Simulation summary

## Ti3Nb3Pt2 [R32]
DFT-HSE06 results
remark: doubtful: it includes the strain energy of another functional's geometry
heat of formation: -0.7 eV per atom

## EuSrTi2O6 [I-42m]
DFT-PBEsol results
heat of formation: -3.3 eV per atom

## AlCuSSe [C2/m]
DFT-r2SCAN results
heat of formation: -0.7 eV per atom

## Cu2Si2PBi3 [C2]
DFT-PBEsol results
heat of formation: 0.2 eV per atom

## BaCaRh4In2 [P2/m]
DFT-PBEsol results
heat of formation: -0.3 eV per atom

## MnCoAl [I4mm]
DFT-r2SCAN results
remark: doubtful: it relaxed to a cell whose proportions differ from the given one's by over 8%
heat of formation: -0.4 eV per atom

## Nb4Te5S3 [Cm]
optB88-vdW results
remark: doubtful: it includes the strain energy of another functional's geometry
heat of formation: -0.8 eV per atom

## CrCo5Cu2 [I4/mmm]
AM05 results
remark: doubtful: it includes the strain energy of another functional's geometry
heat of formation: 0.1 eV per atom